DFT results

Hg2SiSe4 (I-42m) / Boltzmann equation in r2SCAN+rVV10 / coherence fraction κC/(κP + κC) at 300 K from r2SCAN BTE calculations: 11.65 % / r2SCAN Boltzmann-transport lattice thermal conductivity anisotropy (highest/lowest direction) at 300 K: 1.06 / r2SCAN BTE phonon thermal conductivity κph in the direction of poorest heat conduction at 300 K: 0.74 W/m-K / mean relative phonon linewidth at 300 K (BTE, r2SCAN): 5.13 % / average lattice thermal conductivity at 300 K (r2SCAN+rVV10): 0.758 W/m-K